Calculated properties

We ran a dielectric-dependent hybrid with spin–orbit coupling on a SrZrO3/KTaO3 heterostructure (substrate: KNbO3(001)) and found that its VBO (SrZrO3 − KTaO3) is -0.243 eV, its theoretical band gap of SrZrO3 is 5.90 eV and its theoretical band gap of KTaO3 is 3.76 eV.
When a NaInSe2(10-14)/GaSb(110) junction is calculated with r²SCAN+rVV10 with HSE06 band edges, the VBO (NaInSe2 − GaSb) is -1.94 eV and the CBO (NaInSe2 − GaSb) is -0.770 eV.